RhPt2 (P-3m1), under +1.5% of biaxial strain in the (0001) plane ({111} on the underlying cubic axes) by DFT-PBEsol → mean density of states in a window of roughly ±0.4 eV centred on E_F 1.672 states/eV per atom
CsCl-type LiHg (Pm-3m), neutral H interstitial, 32-atom cell by DFT-PBEsol → mean density of states in a window of roughly ±0.4 eV centred on E_F 0.299 states/eV per atom
CdSe (Fm-3m, #225) by DFT-PBE (remark: doubtful) → mean density of states in a window of roughly ±0.4 eV centred on E_F 0.177 states/eV per atom
NbReS3Te (P3m1) by rev-vdW-DF2 (remark: doubtful: the average over energy may be far from the value at the Fermi level itself, and can even change the other way) → mean density of states in a window of roughly ±0.4 eV centred on E_F 0.628 states/eV per atom
TiTaSi4 (Amm2, #38) by DFT-PBEsol → mean density of states in a window of roughly ±0.4 eV centred on E_F 0.409 states/eV per atom
NbO (Pm-3m, #221), Se atom occupying an O lattice site, site fraction 1/12 by DFT-PBEsol → mean density of states in a window of roughly ±0.4 eV centred on E_F 0.430 states/eV per atom
Ni8GeSi7 (Pm, #6) by DFT-PBEsol → mean density of states in a window of roughly ±0.4 eV centred on E_F 0.290 states/eV per atom
LiRhAl2 (Fm-3m) by BLYP → mean density of states in a window of roughly ±0.4 eV centred on E_F 0.371 states/eV per atom
WMo (C2/m, #12), neutral missing Mo atom (next to 4 Mo and 4 W), calculated in a cell of 24 atoms by DFT-PBEsol → mean density of states in a window of roughly ±0.4 eV centred on E_F 0.581 states/eV per atom
TiVO4 (Pc, #7) by DFT-PBE → mean density of states in a window of roughly ±0.4 eV centred on E_F 0.339 states/eV per atom, DOS spin polarization near E_F 89.62 %, maximum local spin moment 0.743 μB
SrAlGe (P-6m2, #187) by DFT-PBEsol → mean density of states in a window of roughly ±0.4 eV centred on E_F 0.395 states/eV per atom
TaS2, sheet by DFT-PBE (remark: doubtful) → mean density of states in a window of roughly ±0.4 eV centred on E_F 0.606 states/eV per atom
Ti4HgPbC2 (P-6m2, #187) by optB88-vdW → mean density of states in a window of roughly ±0.4 eV centred on E_F 0.504 states/eV per atom
Nb (I4/mmm, #139), neutral N in an interstitial position, biaxially strained by +1.5% in the (001) plane, cell of 32 atoms by DFT-PBEsol → mean density of states in a window of roughly ±0.4 eV centred on E_F 1.132 states/eV per atom
C14 HfAl2 (P63/mmc, #194), neutral missing Hf atom, calculated in a cell of 36 atoms by DFT-PBEsol → mean density of states in a window of roughly ±0.4 eV centred on E_F 0.358 states/eV per atom
Nb2MoN3 (P-6m2, #187), B atom occupying a N lattice site (next to 3 Mo and 3 Nb), site fraction 1/12 by DFT-PBE → mean density of states in a window of roughly ±0.4 eV centred on E_F 0.190 states/eV per atom